Simulation summary

Compound	System	Functional	Remark	Result
Ru(0001) bearing 1.0 terrace F per nm²	etch step *RuO + *F → RuOF(g) (the Ru is an adatom, and takes F from the terrace), 1.01 nm² cell	r²SCAN+rVV10	the open-shell product is less sure	ΔZPE for the step to the separated products -0.05 eV
amorphous Zr2Al2O7	reaction Zr-O + H2O → Zr-OH + H-O of one molecule with one Zr-O bond, at one 2.38 Å bond picked as typical, with the attacked Zr bonded to 7 O, and the leaving O to 1 Al and 3 Zr at angles of 87°, 90° and 129° to the bond	r²SCAN+rVV10	a learned potential made the glass; other bonds change too; the molecule splits at another bond first; the attacked bond doesn't fully break	ΔE_ZPE for the reaction (starting from the free gas and the empty glass) 0.16 eV
Si0.25Ge0.75(001)-(2×1) at the Si in-plane lattice parameter (ε = −3.0%), otherwise clean	reaction Cl* + H* → HCl(g) (recombinative desorption) at the two atoms of one dimer (Si-Cl and Si-H), 2.36 nm² cell	r²SCAN+rVV10	one random arrangement of the alloy	zero-point vibrational contribution to the energy of reaction to the separated products -0.08 eV
amorphous SiO2 with a free OH coverage of 1.4 per nm²	ligand transfer O* + Htfac → O-H* + tfac* (tfac = trifluoroacetylacetonate), which hands tfac to a top Si atom (originally bonded to 4 O), 1.45 nm² cell	r²SCAN+rVV10	one patch of a glass that a learned potential made; other bonds change too; the site is in a strained three-membered ring; the surface is metastable, as it has a lower form	ZPE correction to the reaction energy (separated reactants → product) 0.03 eV
glassy Hf2Si2O5N2	reaction Hf-N + NH3 → Hf-NH2 + H-N of one molecule with one Hf-N bond, at one 2.38 Å bond picked as typical, with the attacked Hf bonded to 4 O and 2 N, and the leaving N to 2 Si and 2 Hf at angles of 94°, 96° and 141° to the bond	r²SCAN+rVV10	a learned potential made the glass; other bonds change too	ΔE_ZPE for the reaction (starting from the free gas and the empty glass) 0.06 eV
otherwise Cl-covered Si(001)-2×1 with rebonded SB steps	reaction H* + H* → H2(g) (recombinative desorption) at two neighbouring rebonded atoms at a step's foot (Ge-H and Ge-H), 4.73 nm² cell	r²SCAN+rVV10	a state with two lone dangling bonds may have a lower, spin-polarized form	zero-point vibrational contribution to the energy of reaction to the separated products -0.14 eV
otherwise H-saturated Ge(110)	reaction GeH3* → GeH* + H2(g) (elimination from an adsorbed fragment; the group's H leaves with one of its own H atoms) at two bonded surface atoms (Ge-GeH3 and Ge-H), 1.36 nm² cell	r²SCAN+rVV10	the surface rearranged as it relaxed	zero-point vibrational contribution to the energy of reaction to the separated products -0.17 eV
non-crystalline HfO2 with 6.7 F atoms per square nanometre	etch step *HfF4 + *O + HF(g) + H2O(g) → *HfF4-F + *O-H + H2O(g) (HF splitting its H-F bond over HfF4 and O, with H2O as the proton's relay), at a site where one Hf atom starts bonded to O at 1.96, O at 2.03, O at 2.03, F at 2.16, F at 2.18, F at 2.25, F at 2.43 Å, 1.19 nm² cell	r²SCAN+rVV10	one patch of a glass that a learned potential made; one site of one small amorphous model; other bonds change too; the product isn't quite the equation's; the surface is metastable, as it has a lower form	ZPE correction to the reaction energy (separated reactants → separated products) 0.12 eV